HSE06 hybrid DFT run on H-decorated V_As near the interface between Al₂O₃ and cation-terminated In₀.₅Ga₀.₅As(001), distance into In₀.₅Ga₀.₅As from interface 1: 2.0 Å (upper cation-terminated (001) face of In₀.₅Ga₀.₅As, Al₂O₃ overlayer) (remark: one site in one model; a metastable level; the passivant doesn't stay bonded at the defect; includes a wider rearrangement of the stack; its depth differs with its charge; this method missed its lab check) finished: thermodynamic charge-state transition energy (+2/+1) from the valence band top of In₀.₅Ga₀.₅As = 0.48 eV